Si on Zr's site next to Si on Zr's site in monoclinic ZrO2 (P21/c) (charge -1, spin 1/2, about C1 symmetry, nucleus: Si with 4 O at 1.64 to 1.67 Å, part of the defect, 5.87 Å from the atom with the most spin) was studied in PBEsol on HSE06 geometries (remark: this charge is never the stable one), where its Voronoi spin population of the atom equals 0.000 electrons.
Within r²SCAN+rVV10, tungsten-doped, titanium-deficient rutile TiO$_2$ (2 W_Ti and 1 Ti vacancy per 16-formula-unit supercell) (lowest arrangement found, stress-free, space group Fmmm) (remark: not checked against measurements) is found to have a ⟨Ti–X⟩ bond length of 1.951 Å, a minimum bond length around Ti of 1.806 Å, an ECN of Ti of 5.9, a maximum displacement of titanium atoms from their ideal sites of 0.08 Å, a ⟨W–X⟩ bond length of 1.878 Å and a minimum bond length around W of 1.772 Å.
Within BEEF-vdW on rev-vdW-DF2 geometries, an ordered monolayer of the alcohol C12H26O (R-OH → RO* + ½ H2, R = dodecyl) on Co(0001) (clean surface) (4.76 molecules/nm², 1 per cell) (remark: not checked against measurements; uncertain by about 0.2 μB) is found to have a change in spin moment of the ferromagnetic slab upon adsorption of 0.1 μB per molecule.
A surface Ti atom (bonded to 5 N, and to Cl of the adsorbate; 0.1 Å above the adsorbate-free surface's top heavy atom; one of 2 alike) beside the adsorbed product of the step TiCl3* → TiCl2* + Cl* (earlier: TiCl4 dissociates at its bond to Cl) on clean TiN(100) (areal coverage of 0.86 per square nanometer) was studied in r²SCAN+rVV10 (remark: the product may have lower forms), where its minimum Ti–N bond length equals 2.10 Å, its largest bond length d(Ti–N) equals 2.22 Å and its titanium–chlorine bond distance to the adsorbate equals 2.31 Å.